r2SCAN+U run on Cd6 Fe1 O8 [I4/mmm, #139] finished: mean atoms-in-molecules (AIM) basin volume for Cd = 14.5 Å3, mean atoms-in-molecules (AIM) basin volume for Fe = 7.0 Å3, mean atoms-in-molecules (AIM) basin volume for O = 13.1 Å3
DFT-r2SCAN run on Ca2Mg [I4/mmm] finished: mean atoms-in-molecules (AIM) basin volume for Ca = 22.0 Å3, mean atoms-in-molecules (AIM) basin volume for Mg = 62.2 Å3
DFT-r2SCAN run on K1 O8 Ta1 V2 [Pnma, #62] finished: mean atoms-in-molecules (AIM) basin volume for K = 20.9 Å3, mean atoms-in-molecules (AIM) basin volume for Ta = 9.0 Å3, mean atoms-in-molecules (AIM) basin volume for V = 7.6 Å3, mean atoms-in-molecules (AIM) basin volume for O = 16.7 Å3
DFT-r2SCAN run on Ca4Co3In16 [P4/mmm] finished: mean atoms-in-molecules (AIM) basin volume for Ca = 14.4 Å3, mean atoms-in-molecules (AIM) basin volume for Co = 16.4 Å3, mean atoms-in-molecules (AIM) basin volume for In = 26.4 Å3